Calculated properties

* 4H-SiC(000-1), with one H on each top C atom, etch step (*Si)3CH + HCl(g) → (*Si)3CCl + H2(g) (HCl replacing H), 0.98 nm² cell: transition-state theory on RPBE//r²SCAN+rVV10 (remark: r2SCAN+rVV10 missed its lab check on barriers; on the hexagonally stacked one of this polytype's two terraces) log₁₀[r(1 Torr, 25 °C)/s⁻¹] for reaction from the gas phase (r per free site) -54.1, log₁₀[r(1 Torr, 250 °C)/s⁻¹] for reaction from the gas phase (r per free site) -29.0, log₁₀[r(1 Torr, 600 °C)/s⁻¹] for reaction from the gas phase (r per free site) -15.4